Computed values

amorphous SiO<sub>2</sub> film surface with an areal OH density of 4.1/nm², tetrakis(tert-butoxo)hafnium adsorbed on a full inhibitor layer of (dimethylamino)trimethylsilane (bound by SiMe3(NMe2) + H* → SiC3H9* + C2H7N; 2.8 per nm²), less one molecule per cell,, 1.45 nm² periodic slab model by ωB97M-V//r2SCAN+rVV10 (remark: not checked against measurements; one patch of a glass that a learned potential made; the slab has a lower form) → E<sub>ads</sub> of the molecule (negative = bound) -1.14 eV